DFT results

Rb₂AgInBr₆ in P2₁/c by r2SCAN+rVV10 => conduction-band density-of-states effective mass 0.37 m0, effective DOS N_c (T = 300 K) 5.7e+18 cm⁻³, spacing of the two lowest CBs 1.63 eV, hole mass 0.99 m0, effective hole mass for density of states calculations 3.3 m0, effective valence band density of states (300 K) 1.5e+20 cm⁻³
Rb₃Tl₃SrBr₈ in R3̄m by r2SCAN+rVV10 => conduction-band density-of-states effective mass 0.58 m0, effective DOS N_c (T = 300 K) 1.1e+19 cm⁻³, spacing of the two lowest CBs 0.35 eV, hole mass 2.0 m0, effective hole mass for density of states calculations 5.1 m0, effective valence band density of states (300 K) 2.9e+20 cm⁻³
CsSiF₅ in Imm2 by r2SCAN => conduction-band density-of-states effective mass 0.60 m0, effective DOS N_c (T = 300 K) 1.2e+19 cm⁻³, spacing of the two lowest CBs 2.42 eV, effective hole mass for density of states calculations 46 m0, effective valence band density of states (300 K) 7.8e+21 cm⁻³, E(VB) − E(VB−1) 0.24 eV
KNaMg2P2 in P4mm by r2SCAN => conduction-band density-of-states effective mass 0.27 m0, effective DOS N_c (T = 300 K) 3.5e+18 cm⁻³, spacing of the two lowest CBs 0.89 eV, hole mass 0.96 m0, effective hole mass for density of states calculations 6.0 m0, effective valence band density of states (300 K) 3.7e+20 cm⁻³